Simulation summary

SrBaB2F10 in No. 44 by PET-MAD-S 1.6 (machine-learned potential) -> enthalpy of formation -3.64 eV per atom
SnGe5 in P63mc by DFT-HSE06 -> calculated HOMO-LUMO energy gap ΔEHL 0.047 eV
Cd3HgMg4S2Se6 in Cm by DFT-r2SCAN -> CBM effective mass 0.16 m0
LaMg6Ca in No. 187, neutral Ca monovacancy (V(Ca)), simulation box of 48 atoms by r²SCAN-L -> density of states within about 0.4 eV of the Fermi energy 0.716 states/eV per atom
AlTi3C in No. 166, Se atom occupying a C lattice site (Se(C)), 1/7 substitution by DFT-HSE06 -> density of states within about 0.4 eV of the Fermi energy 0.543 states/eV per atom
Ni4TeSSe6 in No. 8 by rev-vdW-DF2 -> density of states within about 0.4 eV of the Fermi energy 0.516 states/eV per atom, enthalpy of mixing ΔH_mix from the C2/m end members Ni2TeSe3 and Ni2SSe3 8.850 meV per atom
RuZr5 in No. 12, (100) surface, 5.1 Å thick film by TM -> workfunction 3.62 eV
InAg2 in No. 62, (010) surface, 6.3 Å thick film by PET-MAD-S 1.6 (machine-learned potential) -> surface energy σ 0.82 J m-2
Mo2Zr3HfSi4 in No. 38 by PET-MAD-S 1.6 (machine-learned potential) -> G_VRH 117.1 GPa, Young's modulus (Voigt–Reuss–Hill average) 282.5 GPa, highest phonon frequency at q = 0 for the cell used in the calculation 435.0 1/cm, enthalpy of mixing ΔH_mix from the P4/mbm end members Hf2MoSi2 and Zr2MoSi2 -1.303 meV per atom, Hill-averaged Poisson ratio 0.206, longitudinal sound velocity vl (polycrystalline) 6.529 km/s
CuMo in No. 123 by DFT-HSE06 -> density of states within about 0.2 eV of the Fermi energy 0.595 states/eV per atom, average vF 6.596 10⁵ m/s
ZnHgSTe in No. 8 by PET-MAD-S 1.6+D3(BJ) (machine-learned potential) -> elastic-constant Debye temperature TD 180.4 K
Hg2K2AsSb in No. 156, neutral K self-interstitial (K(i)), 24-atom cell, chemical potentials of the pure elements by DFT-HSE06 (remark: doubtful: it includes the strain energy of another functional's geometry) -> defect formation energy 0.57 eV
MoNbS2Se2 in No. 44, neutral Nb monovacancy (V(Nb)) (next to 4 S and 2 Se), simulation box of 24 atoms by DFT (LDA) -> density of states within about 0.4 eV of the Fermi energy 0.275 states/eV per atom
SrCaZr2N4 in Imma by DFT-PBEsol -> volume 13.6 Å³ per atom
Sc2Ga2GeO8 in C2/m, neutral Sc interstitial, 26-atom cell, from the pure elements by DFT-PBEsol -> defect formation energy -1.29 eV
Ag6SiSO8 in I41/amd by PBE0 -> calculated HOMO-LUMO energy gap ΔEHL 1.717 eV
high-pressure orthorhombic iron tetraphosphide, (110) surface, 8.9 Å thick film by DFT-HSE06 -> calculated minimum direct band gap 1.948 eV [observed: bulk FeP4 (monoclinic, P21/c): band gap = 0.32 eV (300 K, thermal gap, twice the resistivity activation energy, resistivity vs temperature)]
CuAu I, W atom occupying a Cu lattice site (W(Cu)), 1/16 substitution by HISS -> density of states within about 0.4 eV of the Fermi energy 0.272 states/eV per atom
Al5CuNi3Ir in No. 99, neutral Ni monovacancy (V(Ni)) (next to 8 Al), simulation box of 40 atoms by DFT-r2SCAN -> density of states within about 0.4 eV of the Fermi energy 0.306 states/eV per atom
Fe3CrNb2 in No. 166, neutral antisite Cr on the Nb sublattice (Cr(Nb)), 24-atom cell, chemical potentials of the pure elements by PET-OMat-S (machine-learned potential) -> defect formation energy 0.83 eV
SmSF in P4/nmm, (100) surface, 9.6 Å film by DFT-PBEsol -> workfunction 5.55 eV
TaNbW2C3 in R3m by DFT-r2SCAN -> lattice constant a 3.079 angstrom, c-axis lattice parameter 30.17 angstrom
Hg4S2SeTe in No. 38 by r²SCAN+D3(BJ) (remark: doubtful: it includes the strain energy of another functional's geometry) -> enthalpy of formation -0.19 eV per atom
Mg2PdBi in P4/mmm, neutral Pd-on-Mg antisite, 32-atom cell by DFT-r2SCAN -> average outward relaxation of the first-neighbor shell around the defect -0.051 angstrom, maximum host-atom displacement 0.335 angstrom
CdK2GeO4 in No. 82, (100) surface, 14.7 Å thick film by HISS -> ionisation energy 7.28 eV
Zn3HgO4 in No. 31, Bi atom occupying a Hg lattice site (Bi(Hg)), 1/4 substitution by DFT-r2SCAN -> substitution energy E_sub -0.93 eV
Zr2TaNbTe8 in P-3m1, Bi substituting for Te (site 1 of 4), 1 in 24 by HSEsol -> density of states within about 0.4 eV of the Fermi energy 0.402 states/eV per atom
SnCdCu2S2Se2 in No. 5, As atom occupying a Se lattice site (As(Se)), 1/8 substitution by DFT-r2SCAN -> substitution energy E_sub 1.10 eV
W2Ba3O9 in No. 166, Sr atom occupying a Ba lattice site (Sr(Ba)) (site 1 of 2), 1/12 substitution by DFT-HSE06 -> calculated maximum gap around the Fermi energy 4.207 eV, calculated HOMO-LUMO energy gap ΔEHL 4.207 eV
Pt3Pd2Cu in P-3m1 by MACE-MPA-0 (machine-learned potential) -> lowest optical phonon frequency at Γ (imaginary shown as negative) 38.30 1/cm
Zn2BaSiGeO7 in No. 11 by PBEsol+D3(BJ) (remark: doubtful: it includes the strain energy of another functional's geometry) -> enthalpy of formation -2.19 eV per atom
Cu2Ni3Ge2 in R-3m by DFT-PBEsol (remark: without LO-TO splitting) -> highest-frequency Γ mode without LO–TO splitting 300 1/cm